Calculated properties

the surface step Ir(acac)3* → Ir(CH3C(O)CC(CH3)O)(acac)2* + H* on a slab of Ir(111) carrying 3.1 preadsorbed C2H5 per nm² (1.61 nm² cell, acac: acetylacetonate) was studied in rev-vdW-DF2 (remark: the barrier may be too high, as the path starts above the reactants' lowest state), where its C-H distance in the transition state (breaking bond) equals 1.55 Å, its magnitude of the transition state's imaginary frequency (rigid slab) equals 737 cm-1, its net Bader charge on the adsorbate in the transition state equals -0.59 e and its zero-point correction to the forward barrier equals -0.15 eV.